Computed values

formula; symmetry; theory; result
LiNa2P; Cmcm; r²SCAN+rVV10; calculated least direct gap 1.44 eV
H8NbSc3; Pm-3m; r²SCAN; calculated band gap 0.0 eV